Calculated properties

| Compound | Symmetry | Case | Method | Remark | Result |
|---|---|---|---|---|---|
| C₂H₆/OH:4H-SiC(0001), with each top-layer Si bonded to a single OH | - | molecularly adsorbed at 1.02 per nm² | ωB97M-V//r2SCAN+rVV10 | not checked against measurements; an idealized termination | Ead (negative values indicate attraction to the surface) -0.22 eV |
| cubic BAs | F-43m | substitutional Si on the As site (Si_As), defects of charge -1 at 1 × 10²⁰ cm⁻³, no scattering by free electrons or holes | PBEsol (partly with r2SCAN force constants) + T-matrix and Boltzmann transport | the same calculation in r2SCAN missed its lab check on dopants that give free carriers | κL (300 K, defect mass perturbation only) 252 W/(m·K); lattice thermal conductivity at 300 K with defect scattering from force-constant changes only 813 W/(m·K) |
| amorphous TiO₂ with 4.1 OH/nm² | - | reaction OH* + EtOH → OEt* + H2O (EtOH = ethanol), A = 1.46 nm², P = 10 Pa | transition-state theory on r2SCAN+rVV10 | this method missed its lab check on sticking probabilities; a lower path may exist; one patch of a glass that a learned potential made; the saddle may be that of another motion | log10 of the site-normalised net rate (s⁻¹) at 150 °C, parallel reactions not considered 1.6; log10 of the site-normalised net rate (s⁻¹) at 250 °C, parallel reactions not considered 2.4; log10 of the site-normalised net rate (s⁻¹) at 350 °C, parallel reactions not considered 2.6; log10 of the site-normalised net rate (s⁻¹) at 450 °C, parallel reactions not considered 2.7 |
| polar orthorhombic Hf₀.₅Zr₀.₅O₂ (space group 29) with a cation-site Ge fraction of 6.25% | - | (111)-oriented film, ε = -2% (biaxial), one Hf₁₅Zr₁₅Ge₂O₆₄ special quasirandom structure, monodomain, x1 along the long cell axis, x3 along P referenced to fluorite | DFT (r2SCAN) | not checked against measurements | effective thin-film piezoelectric coefficient d33,f (substrate-clamped, along the surface normal) -12.85 pm/V |
| aqueous equilibrium [WO4]²⁻ + C2H4O2 + H2O ⇌ [WO2(C2H3O2)(OH)3]²⁻ | - | ligand, in any protonation state: acetate | PBE0-D3(BJ)/SMD//B3LYP-D4 with no outer waters | not checked against measurements, and ωB97M-V/SMD's mean absolute error on binding constants is 8.1 log units | log Keq at 25 °C -4.1 |
| hydrogen at an interstitial site near the junction of monoclinic-phase HfO₂(001) and amorphous SiO₂ | - | 4.4 Å deep in the amorphous SiO₂ measured from interface #2, number of bonds: 1 to O for charge +1 e, 1 to Si for charge -1 e | hybrid DFT (HSE06) | one site in one model | net magnetic moment (spin only) in charge state -1 0.00 μB; shortest bond length of the H atom, to Si, charge state -1 1.459 Å; intrinsic atomic orbital (IAO) partial charge of H in charge state -1 -0.18 e |
| (2×2)-O/Ru(0001) (0.25 ML, hcp hollow) | - | surface Ru atom (bonded to H and 9 Ru, and to C of the adsorbate; 1.2 Å below the adsorbate-free surface's top heavy atom) beside reacted AlHMe2 (split into CH4Al (on O and Ru) and CH3 (on Ru)), 0.99 nm⁻² coverage | r2SCAN ΔSCF on r2SCAN+rVV10 geometries | its lab check passed, but had no case like this; other products may be lower | ruthenium 3d5/2 electron binding energy below the Fermi level after calibration against a single experimental peak 279.63 eV; Ru 3d5/2 core-level shift with respect to the substrate line -0.36 eV; Ru 3d5/2 CLS in the initial-state approximation, relative to the substrate peak -0.32 eV; final-state component of the Ru 3d5/2 CLS (referenced to the substrate line) -0.04 eV |
| atomic F adlayer on Si-terminated C54-TiSi₂(111) | - | simulation cell of 1.36 nm² in the surface plane | optB88-vdW//rev-vdW-DF2 | not checked against measurements; the surface itself rearranges; may be far too high, as forms that rebuild the surface were set aside | mean formation energy per adsorbate at 15.4 per nm², against F₂(g) -4.01 eV; mean formation energy per adsorbate at 17.6 per nm², against F₂(g) -3.98 eV |
| Ge–Ge bond scission by aqueous OH⁻ in Ge(GeH₃)(SiH₃)(OH)-GeH₃ (SiGe cluster model) | - | associative pathway, 3 additional explicit waters, etchant concentration 1 mol/L | LC-ωPBE-D3(BJ)/SMD//B3LYP-D4 | this method missed its lab check; the change with temperature is unreliable; ωB97M-V's barriers for Ge and SiGe are far above those from measured etch rates | log₁₀(k_TST/s⁻¹) per bond (80 °C, [etchant] = 1 M) -2.3 |
| bixbyite In₂O₃ | Ia-3 | interstitial C atom (Cᵢ), in the energetically most favorable arrangement on its migration route | DFT (r2SCAN) | a rival form or path lies close; not checked against measurements | ΔV_rel (q = +4, EF = EV) 22.2 Å³; relaxation volume for q = +4, EF at the CBM 43.8 Å³ |
| a free-standing (-111) film of 5 cation layers cut from monoclinic (P21/c) HfO2 | - | with 5 H2O taken up on each face per 44 Å² cell | one-shot HSE06 on r2SCAN+rVV10 orbitals and geometries | this method missed its lab check; some molecules are loosely bound and turn easily; sensitive to the arrangement of H; the k-mesh can miss a band edge | IE from the bulk valence band edge (two-face mean) 7.28 eV |
| polar orthorhombic (Pca21) HfO2 with Mg on 6.25% of the cation sites and compensating vacancies on 3.12% of the O sites | - | stress-free, one quasi-random Hf30Mg2O62 cell, single domain, axis 1 the long one and 3 along the polarization as counted from fluorite | r2SCAN+rVV10 | not checked against measurements | stiffness tensor element c11 376 GPa; stiffness tensor element c22 393 GPa; stiffness tensor element c33 405 GPa; stiffness tensor element c23 133 GPa; stiffness tensor element c13 114 GPa; stiffness tensor element c12 147 GPa |
| bare W(110) | - | reaction [C5H7O2]* + Mo(CO)6 → [C5H7O2]Mo(CO)5* + CO at a full inhibitor layer of acetylacetone (enol) (bound by Hacac → C5H7O2* + ½ H2; 2.7 per nm²), 1.48 nm² cell, gas at 10 Pa | transition-state theory on r2SCAN+rVV10 | not checked against measurements; with estimated vibrations | log10 of the first-order pre-exponential factor for reaction of the adsorbed species in s⁻¹ at 250 °C 10.0; common logarithm of the forward reaction rate coefficient (per second, from the adsorbed state) at 250 °C -9.6 |
| benzotriazole adsorbed on Si(111), with one H on each top Si atom | - | coverage 0.87 per nm², intact | rev-vdW-DF2//r2SCAN+rVV10 | not checked against measurements | Ead (negative values indicate attraction to the surface) -0.43 eV |
| *CH₂CH₂CCCHCHC + *O → *CHCH₂CCCHCHC + *OH on Ir(211) | - | - | RPBE//rev-vdW-DF2 | not checked against measurements | reaction energy with each species adsorbed separately -0.05 eV |
| gaseous SnH2F2 | - | name: difluorodihydridotin | ωB97M-V without VV10//ωB97X-D3(BJ) | not checked against measurements | average static electronic dipole polarizability 5.47 Å³ |
| La,Ta-codoped polar orthorhombic ZrO₂ (Pca2₁) with 3.12% La and 3.12% Ta on the cation sites | - | fully relaxed, single Zr₃₀LaTaO₆₄ SQS | r2SCAN+rVV10 | - | crystal volume per cation-sublattice site 34.20 Å³; mean polar shift of the anions from ideal fluorite positions 0.284 Å |
| SiCl₂CH₃* dissociation to SiClCH₃* + Cl* at the (110) surface of molybdenum | - | - | RPBE//rev-vdW-DF2 | not checked against measurements | reaction energy with each species adsorbed separately -0.45 eV |
| aqueous cleavage of the Si-C bond of SiF-CH2 at a corner of the cage Si4(CH2)6, whose other corners bear H (a cluster model of SiC) by acid hydrolysis with H3O⁺ | - | 3 additional explicit water molecules, 1 M etchant, direct pathway without adduct formation | ωB97M-V/SMD//B3LYP-D4 | this method missed its lab check; probably too high, as the hydronium must stay beside the bond | electronic complexation energy (reactant complex minus separated reactants) -26.9 kJ/mol; electronic energy of the transition state relative to the separated reactants (Si-O forms, Si-C breaks and 4 H transfers) 133.8 kJ/mol; relative electronic energy of the product complex (separated reactants set to zero) -92.8 kJ/mol |
| gaseous Zr(NMe2) | - | - | ωB97M(2)//PBE0-D3(BJ) | a ground state's spin is unsure | energy of the quartet relative to the doublet 28.2 kJ/mol |
| gas-phase dissociative ionization e⁻ + Cu(acac)(PH3) → Cu(PH3)⁺ + acac + 2 e⁻ | - | acac: acetylacetonato | ωB97M-V//ωB97X-D3(BJ) | not checked against measurements | 0 K thermochemical limit for the reaction 10.02 eV |
| the aqueous cleavage of the Si-H bond of SiH(SiH3)2-H (a cluster model of silicon) by OH⁻ | - | 4 further explicit waters, etchant at 1 mol/L, associative path | r2SCAN-D4/SMD//B3LYP-D4 | this method missed its lab check | ΔG‡(25 °C, largest rise from reactants or any earlier minimum) 65.0 kJ/mol; log₁₀(k_TST/s⁻¹) per bond (25 °C, [etchant] = 1 M) 1.4 |
| CoAl | Pm-3m | substrate-free layer, 0.73 nm thick, parallel to the (111) plane, thickness 9 atomic layers, two Al-terminated surfaces, T = 300 K, I ∥ [10-1] | r2SCAN on rescaled PBEsol geometries | not checked against measurements | Sharvin conductance per unit width 6.88 G₀/nm; conductance per unit cross-section in the ballistic limit 0.727 ×10¹⁵ S/m²; per-area ballistic conductance ratio (G/A)/(G/A)_bulk 1.92; conductivity normalised by its bulk value at the same constant τ 1.50 |
| Cl/Si(001)-(2×1) surface | - | reaction BH3(g) + Cl* → BH2* + HCl(g) (exchange with a surface group; the two bonds swap partners) at a surface Ge atom next to Si, periodic cell with a 2.36 nm² cross section | transition-state theory on HSE06-D3(BJ)//r2SCAN+rVV10 | not checked against measurements | log10 of the reaction rate per free site (s⁻¹) from the gas phase at 1 Torr and 400 °C -8.2; log10 of the reaction rate per free site (s⁻¹) from the gas phase at 1 Torr and 600 °C -5.6; log10 of the reaction rate per free site (s⁻¹) from the gas phase at 1 Torr and 800 °C -4.0; log10 of the reaction rate per free site (s⁻¹) from the gas phase at 1 Torr and 1000 °C -2.9; log10 of the rate constant (s⁻¹) for reaction from the adsorbed state at 400 °C -0.2; log10 of the rate constant (s⁻¹) for reaction from the adsorbed state at 600 °C 2.7 |